crystal	space group	case	theory	result
Ni12PdSn3	P4/mmm	-	MACE-MPA-0 (machine-learned potential)	lowest Γ-point phonon frequency excluding acoustic modes (imaginary reported as negative) 68.67 cm^-1
AsSe2	C2/m	-	HSE06+D3	computed smallest direct gap 1.751 eV
Ir2Si2Sr	I4/mmm	under uniaxial strain of +3% in the [100] direction, other dimensions fixed	HSEsol	computed band gap 0.00 eV
CCdCr2	R3m	cell parameters taken from Cr2AlC	r2SCAN meta-GGA	stiffness matrix element C13 205.9 GPa; stiffness matrix element C33 477.6 GPa; stiffness matrix element C44 138.6 GPa; Poisson's ratio (Hill) 0.286; speed of sound (longitudinal, polycrystalline) 7.426 km/s; polycrystalline shear wave velocity 4.064 km/s
Ca2GaPt2	Immm	-	r2SCAN+SOC	D(E) averaged from about 0.2 eV below to about 0.2 eV above EF 0.374 states/eV per atom
C7H3AtN4	P2_1	1.5 GPa	r2SCAN+D4	hole conductivity effective mass (directional harmonic mean) 1.059 mₑ
AgGdOSe	P4/nmm	-	PBEsol+SOC	largest on-site spin moment 6.728 μ_B; max. abs. orbital moment on a single atom 0.025 μ_B
ordered Ga0.625Al0.375Te0.375Se0.625	P3m1	-	MACE-MPA-0+D3(BJ) (machine-learned potential)	incompressibility 33 GPa
Br14C22	C2/m	-	PBEsol+D3(BJ)	computed smallest direct gap 2.073 eV
BaPt2SrZn3	Cm	cell parameters taken from BaSrPt2Al3	r2SCAN meta-GGA	average distance from each atom to its closest neighbor 2.800 Å; average distance from the Zn site to its 6 nearest neighbors 2.666 Å
BeCdGeO4	I-4	-	PBEsol+D3(BJ)	hole conductivity effective mass (directional harmonic mean) 2.001 mₑ
HgMg3S7Zn3	R3m	-	HSE06 hybrid DFT	density 3.758 g/cc; average distance from each atom to its closest neighbor 2.397 Å; cell length a 3.952 Å; c 68.03 Å; average distance from the Mg site to its 4 nearest neighbors 2.431 Å